DFT results

* twin boundary on the (21-31) plane of AlB2-type TiB2: PBEsol + Landauer transport (remark: the same calculation in r2SCAN missed its lab check on pure metals' clean boundaries; its magnetic state is unsure) RA of the spin-up channel alone 8.80 fΩ m², spin-down areal resistance 10.2 fΩ m²
* Mn substituting for Ru at the Σ3 (111)[1-10] symmetric tilt grain boundary in CsCl-type RuAl, 3.24 solute atoms per nm²: r2SCAN + Landauer transport (remark: this method missed its lab check on pure metals' clean boundaries; the functionals differ widely on the added resistance; what a magnetic solute adds depends strongly on the functional; may not be converged) RA of the spin-up channel alone 2.35 fΩ m², spin-down areal resistance 4.83 fΩ m²
* Mn at the Σ27 (115)[1-10] symmetric tilt grain boundary in fcc Cu, on Cu sites, solute coverage 1.0 atoms/nm²: PBEsol + Landauer transport (remark: the same calculation in r2SCAN missed its lab check on pure metals' clean boundaries; may depend on the cell's size; what a magnetic solute adds depends strongly on the functional; may not be converged; the boundary changed form in its last relaxation) RA of the spin-up channel alone 0.252 fΩ m², spin-down areal resistance 0.390 fΩ m²
* Co at the [1-10]-tilt Σ11 (113) symmetric grain boundary in fcc Rh, on Rh sites, solute coverage 8.35 atoms/nm²: PBEsol + Landauer transport (remark: the same calculation in r2SCAN missed its lab check on pure metals' clean boundaries; what a magnetic solute adds depends strongly on the functional; may not be converged) RA of the spin-up channel alone 0.676 fΩ m², spin-down areal resistance 0.716 fΩ m²
* hcp Ru(0001) / 7.2 O atoms per nm² / CsCl-type RuAl(110) junction, layers bottom-up, 15:8 surface cells, max. strain 2%, close-packed directions parallel: r2SCAN + Landauer transport (remark: this method missed its lab check on sharp joins of pure metals; an idealized interface; a lower structure may exist) RA of the spin-up channel alone 3.65 fΩ m², spin-down areal resistance 3.62 fΩ m²
* interface between hcp Ti(0001) and bcc Mo(110), the lowest in energy of 3 small samples, listed from the bottom up, matched at 14:15 surface cells, strained by up to 0.7%, close-packed rows parallel, with about 50% of the atoms exchanged at random between the two interfacial planes: LDA + Landauer transport (remark: the same calculation in r2SCAN missed its lab check on sharp joins of pure metals; the mixing is imposed, and needn't be stable; may not be converged; its magnetic state is unsure) RA of the spin-up channel alone 4.26 fΩ m², spin-down areal resistance 4.26 fΩ m²
* the MnP-type NiSi(010) / 4 atomic planes of hcp Ti(0001) / MnP-type NiSi(010) junction, listed from the bottom up, matched at 1:4:1 surface cells, strained by up to 3.4%, each crystal's close-packed rows turned from the last one's by 13° then 13°: r2SCAN + Landauer transport (remark: this method missed its lab check on sharp joins of pure metals; an idealized interface; a layer is distorted or partly rebuilt) RA of the spin-up channel alone 11.1 fΩ m², spin-down areal resistance 11.2 fΩ m²
* Mn at the Σ5 symmetric tilt GB in bcc Mo with boundary plane (210) and tilt axis [001], on Mo sites, solute coverage 1.13 atoms/nm²: r2SCAN + Landauer transport (remark: this method missed its lab check on pure metals' clean boundaries; what a magnetic solute adds depends strongly on the functional; the functionals differ on the solute's moment; may not be converged) RA of the spin-up channel alone 1.85 fΩ m², spin-down areal resistance 1.82 fΩ m²
* Co substituting for Ni at the Σ3 (112)[1-10] symmetric tilt grain boundary in CsCl-type NiAl, 2.49 solute atoms per nm²: r2SCAN + Landauer transport (remark: this method missed its lab check on pure metals' clean boundaries; the solute hardly binds there; the solute's site lies off the boundary plane; what a magnetic solute adds depends strongly on the functional; the functionals differ on the solute's moment; may not be converged) RA of the spin-up channel alone 0.588 fΩ m², spin-down areal resistance 1.14 fΩ m²
* hcp Ti(0001) / Al-terminated θ-CuAl2(110) junction, layers bottom-up, 3:1 surface cells, max. strain 3%, close-packed directions parallel: PBEsol + Landauer transport (remark: the same calculation in r2SCAN missed its lab check on sharp joins of pure metals; an idealized interface; may not be converged; its magnetic state is unsure) RA of the spin-up channel alone 13.2 fΩ m², spin-down areal resistance 13.2 fΩ m²
* the Σ5 (201) twin boundary in B20 CoSi: PBEsol + Landauer transport (remark: the same calculation in r2SCAN missed its lab check on pure metals' clean boundaries; sensitive to the cell, as the crystal has few channels; its magnetic state is unsure) RA of the spin-up channel alone 74.0 fΩ m², spin-down areal resistance 74.0 fΩ m²
* Mn at the (11-23)[1-100] symmetric tilt grain boundary in hcp Ru, substituting for Ru, 3.63 solute atoms per nm²: LDA + Landauer transport (remark: the same calculation in r2SCAN missed its lab check on pure metals' clean boundaries; what a magnetic solute adds depends strongly on the functional; may not be converged) RA of the spin-up channel alone 1.22 fΩ m², spin-down areal resistance 1.28 fΩ m²